Simulation summary

formula; case; theory; remark; result
the gas-phase reaction SiMe2(NH2)2 → SiMe2(NH2) + NH2; -; a collision-limit estimate on ωB97M-V//PBE0-D3(BJ); not checked against measurements; "upper bound on log10(k∞/s⁻¹) at 200 °C -32.6; upper bound on log10(k∞/s⁻¹) at 300 °C -23.7; upper bound on log10(k∞/s⁻¹) at 400 °C -17.5"
Si/Ti-terminated (131) surface of C54-type TiSi2 with an adsorbed NO layer (lattice constants a < b < c); A = 1.11 nm²; rev-vdW-DF2; -; "work function at a coverage of 0.9 per nm² 4.75 eV; mean Bader charge per adsorbate at 0.9 per nm² -1.70 e; work function at a coverage of 3.6 per nm² 5.72 eV; mean Bader charge per adsorbate at 3.6 per nm² -1.72 e; work function at a coverage of 5.4 per nm² 6.00 eV; mean Bader charge per adsorbate at 5.4 per nm² -1.83 e"
gas-phase reaction Hf(NEt2)4 → Hf(NEt2)3 + NEt2; -; ωB97M(2)//PBE0-D3(BJ); not checked against measurements; bond dissociation enthalpy at 298 K 397.2 kJ/mol
interstitial Cu in amorphous Ta3N5; net charge +1, Fermi energy at midgap, cell average over ground-state sites; DD-PBE0 on r²SCAN geometries; "not checked against measurements; a learned potential made the glass"; solution energy relative to a free Cu atom -3.82 eV
β-Si3N4(0001) covered with NH2 (6.0 nm⁻²) and NH (6.0 nm⁻²); "band of the antisymmetric C-H stretch of CH3 bonded to O (mixed with the symmetric C-H stretch of CH3 bonded to C; 2 modes per cell) at the reacting site after the step N-H* + Hf(MeCp)2Me(OMe) → N-Hf(MeCp)2(OMe)* + CH4, simulation cell of 1.5 nm²"; r²SCAN+rVV10; the product may have lower forms; "mean length of the bonds involved in the stretch 1.098 Å; longitudinal interatomic force constant (Cartesian IFC) of the bond 28.2 eV/Å²; relative contribution of the named vibration to the band 77 %"
periclase (magnesium monoxide); carbon interstitial, neutral defect with 2 unpaired electrons, concentration 1 × 10²⁰ cm⁻³, T = 300 K, RTA; r²SCAN + T-matrix and Boltzmann transport; "this method missed its lab check; leaves out scattering by the defect's spin or reorientation"; "50% accumulation frequency of the lattice thermal conductivity 5.6 THz; phonon mean free path at 50% cumulative thermal conductivity 33 nm"
initially bare diamond(100), with symmetric dimers (2×1), after adsorbing 23.7 H per nm²; 1.01 nm² cell; RPBE//r²SCAN+rVV10; "a rebuilt layer, which a real surface needn't reach; r2SCAN+rVV10 missed its lab check on level shifts; r2SCAN+rVV10's magnetism here may be an artefact"; vacuum-level shift ΔE_vac from the unmodified surface, with the slab-interior potential as reference -2.73 eV
an isolated pair of neutral Rh and Pt atoms; lowest electronic state found, relative to the separate atoms; scalar-relativistic LDA; not checked against measurements; "interaction energy at a separation of 0.9 Å 415.2 eV; interaction energy at a separation of 1 Å 249.6 eV"